Calculated properties

We ran DFT-PBE on BN [Fm-3m] (remark: doubtful: it includes the strain energy of another functional's geometry) and found that its E − E(P63/mmc) is 1810 meV/atom.